Simulation summary

We ran PBEsol on r2SCAN geometries on vacancy-assisted Cr migration in Mo3Si (trimolybdenum silicide) (Pm-3n) (substitutional on the Mo site, paired with V_Mo) (remark: not checked against measurements; activation energies built on it missed their lab check) and found that its migration barrier (in all three dimensions) is 2.71 eV and its top of the highest hop in which the guest moves (above the lowest guest-vacancy pair) is 2.71 eV.